First-principles data

Cu4Ga3O8Sc (space group P2/m, monoclinic), Cu(i) (q = 0), 32-atom host supercell, chemical potentials taken from the elemental phases / PBEsol / E_form 3.32 eV